Calculated properties

Calculations on Ni3AlS4 in I-42m with BLYP yield a DOS near EF (about ±0.2 eV) of 0.873 states/eV per atom.

With PET-MAD-S 1.6+D3(BJ) (machine-learned potential), we obtain for LuHI2 in P63/mmc (+0.8% [11-20] uniaxial strain) an E(ε) − E(0) of 0.504 meV per atom and a uniaxial stress (+ tensile, − compressive) of 0.756 GPa.

Calculations on ScNiGa in P-62m with PBEsol yield an average volume per atom of 15.2 Å^3/atom.

With r2SCAN, we obtain for Ag2CoGeSe4 in Pmn21 (remark: not the ground state) a highest spin moment of any atom of 2.382 μB.